crystal	space group	system	theory	remark	result	experiment
BeCu2SiS4	I-42m	I substituting for S, 1 in 20	HSE06 hybrid DFT	-	a-axis length 5.070 angstrom; unit cell dimension c 10.79 angstrom; ⟨d⟩ from the doped site to its 4 NNs 2.614 angstrom; change in cell volume per atom 3.085 %	-
HfNb2TiO8	#6	N_O (site 4 of 8), 1 in 16	SOGGA11	doubtful: it includes the strain energy of another functional's geometry	energy of substitution 2.19 eV	-
TiCo2Al3	#123	Ti_Co×, 24-atom cell, from the pure elements	r2SCAN meta-GGA	-	E_f 1.86 eV	-
Co2PtTe6	P-31m	(11-20) surface, 6.7 Å film	PBEsol+DMFT	-	maximum PM-phase persistent d-shell moment 0.296 μ_B; max. instantaneous d moment 1.416 μ_B; mass enhancement factor 1.268	-
MoO2Cl2	-	N_O (site 2 of 2) in a sheet, 12.5% N	HSE12s	-	ionization energy 8.88 eV	-
wurtz-stannite Ag2CdGeS4	-	Br_S (site 2 of 3), 1 in 16	HSE06 hybrid DFT	-	calculated largest energy gap near the Fermi level 1.240 eV; calculated highest occupied to lowest unoccupied eigenvalue gap 0.000 eV	undoped Ag2CdGeS4 (orthorhombic, Pna2_1, Pna21): band gap = 2.32 eV
IrRhZnGa	F-43m	-	HSE06 hybrid DFT	-	enthalpy of formation -0.67 eV atom⁻¹	-
Fe3B4	Immm	(010) surface, 4.4 Å film	HSE06 hybrid DFT	-	magnetic moment 0.93 Bohr magnetons per atom	-
TaNbS4	#109	-	HSE06 hybrid DFT	-	density of states within about 0.4 eV of the Fermi energy 0.398 states/eV per atom	-
elpasolite-type Rb2NaAlF6	-	-	HSE06 hybrid DFT	-	calculated largest energy gap near the Fermi level 9.500 eV; calculated highest occupied to lowest unoccupied eigenvalue gap 9.500 eV	-
LiInI4O12	-	sheet	DFT (PBEsol)	-	ionization energy 6.93 eV	-
Sr3IrO6	#14	Va_O× (site 3 of 3), 40-atom cell	HSE06 hybrid DFT	not the ground state; doubtful	calculated largest energy gap near the Fermi level 0.344 eV	-
La2NiPtO6	#14	-	HSE12s	-	calculated E_g 3.90 eV	-
NiAu4Zn3	#123	(110) slab, 11.1 Å film	r2SCAN meta-GGA	-	avg. NN distance r_NN 2.652 angstrom; slab thickness between the outermost nuclei 9.186 angstrom; minimum atomic pair distance r_min 2.562 angstrom	-
HfV2MoO6	#146	-	PBEsol+DMFT	-	maximum PM-phase persistent d-shell moment 2.494 μ_B; max. instantaneous d moment 2.709 μ_B	-
KLi6TaO6	#166	Va_Ta×, 56-atom cell, from the pure elements	SevenNet-0+D3(BJ) (machine-learned potential)	-	E_f 17.83 eV	-
CoAg2Al2	#160	(11-20) slab, 5.6 Å film	HSE06 hybrid DFT	doubtful: it includes the strain energy of another functional's geometry	surface energy per unit area 1.01 J/m2	-
BiSbAs2	#6	Sn_As (next to 2 Bi and 4 Sb), 1 in 16	DFT (PBEsol)	-	density of states within about 0.4 eV of the Fermi energy 0.221 states/eV per atom	-
Zr2S3	#163	Va_S×, 40-atom cell, Zr-rich	DFT (PBEsol)	-	E_f 1.27 eV	-
Sn7SiGe8	#1	Si_Ge× (site 1 of 8), 32-atom cell, from the pure elements	PET-OMAD-S (machine-learned potential)	-	E_f 0.21 eV	-
elpasolite Rb2NaCrF6	-	-	PBEsol+DMFT	-	calculated E_g 4.70 eV	-
YZrB4	P6/mmm	(11-20) surface, 9.6 Å film	HSE06 hybrid DFT	-	density of states within about 0.2 eV of the Fermi energy 0.256 states/eV per atom	-
ZnIn2SnO6	#146	In_i×, 40-atom cell, from the pure elements	HSE06 hybrid DFT	doubtful: it includes the strain energy of another functional's geometry	E_f 5.62 eV	-
LaPdAgSn2	#129	-	HSE06 hybrid DFT	-	density of states within about 0.4 eV of the Fermi energy 0.343 states/eV per atom	-
ZrS2	-	Se_S in a sheet, 5.56% Se	r2SCAN meta-GGA	-	ionization energy 6.75 eV	-
MgNi2Si2	#139	(100) slab, 11.4 Å film	HSE06 hybrid DFT	-	calculated E_g 0.00 eV	-
Y7Rh3	#186	Lu_Y (site 1 of 3), 1 in 28	MS-PBEl	doubtful: it includes the strain energy of another functional's geometry	energy of substitution -0.09 eV	-
Sn4SeTe3	#13	(110) slab, 11.1 Å film	r2SCAN meta-GGA	-	calculated E_g 0.51 eV	-
Nb8Ir	#139	(100) slab, 4.8 Å film	DFT (PBEsol)	-	WF 3.83 eV	-
MnFeAs	#189	(10-10) slab, 10.7 Å film	DFT (PBEsol)	-	surface energy per unit area 1.89 J/m2	-
Ti2RuAl3	#194	-	DFT (PBEsol)	-	average volume per atom 15.2 Å3/atom	-
Lu2MoO6	I-42m	Sc substituting for Lu, 1 in 8	WC	-	calculated largest energy gap near the Fermi level 3.416 eV; calculated highest occupied to lowest unoccupied eigenvalue gap 3.416 eV	-